Calculated properties

Calculations on SiH3I (space group Pmn21) (at 1.5 GPa) with LDA (remark: without LO-TO splitting) yield a maximum zone-center phonon frequency (no LO-TO splitting) of 2141 cm⁻¹. Calculations on TaSi4C5 (space group P3m1) with GFN1-xTB (tight binding) yield a wavenumber of the lowest-lying optical phonon at the Brillouin zone centre (negative if imaginary) of 70.30 cm⁻¹. With GGA-PBEsol, we obtain for half-Heusler LiZnAs (space group F-43m) (remark: without LO-TO splitting) a maximum zone-center phonon frequency (no LO-TO splitting) of 333 cm⁻¹. Calculations on SrPb2O2Cl2 (space group C2/m) with vdW-DF-cx yield a cell volume per atom of 24.3 Å³/atom.